1. polar orthorhombic HfO2 (Pca2_1), Si-Mg pair (SiHf–MgHf), charge -3, spin 1/2, about C1 symmetry, nucleus: Si with 3 O at 1.67 to 1.70 Å, part of the defect and with the most spin: HSE06 (remark: the electron may be partly the host's own; the isotropic part lacks core polarization) ²⁹Si isotropic hyperfine coupling constant -1607 MHz, b(²⁹Si) (A∥ = a + 2b) -60.4 MHz
2. interstitial Ir atom in borosilicate glass with a B:Si ratio of 4:15, q = 0, mean over supercells: HSE06 on r2SCAN geometries (remark: not checked against measurements; the glass is a bond-switching model) energy barrier to migrate 10 Å from the most stable site 1.86 eV
3. bond scission in SiH3Cl* yielding SiH2Cl* + H* on Si-terminated Mo3Si(110) after adsorption of an additional 8.9 Si atoms nm⁻², slab area 1.35 × 10⁻¹⁴ cm² per cell: harmonic transition-state theory on rev-vdW-DF2 (remark: this method missed its lab check on clean surfaces' barriers) log10(kf/s⁻¹) at 200 °C 7.2, log10(kf/s⁻¹) at 300 °C 7.9, log10(kf/s⁻¹) at 400 °C 8.4, log₁₀(k_−1/s⁻¹), reverse step, per site with θ = 1 for each reacting adsorbate, T = 300 °C 1.6, log10 of the reaction probability per gas-surface collision at 300 °C -3.7
4. hexagonal Ru (P6_3/mmc), cleavage along a (0001) plane doped with Zr at Ru sites, 3.95 Zr atoms/nm² (1 per 4 primitive surface cells), charge-neutral supercell, cleaved between atomic layers 2.13 Å apart: PBEsol on rescaled r2SCAN geometries (remark: the same calculation in r2SCAN missed its lab check) segregation energy per Zr atom from the bulk to the relaxed fracture surface (negative for an embrittler) -1.07 eV, relative change in relaxed cleavage energy compared with the pristine crystal -11.2 %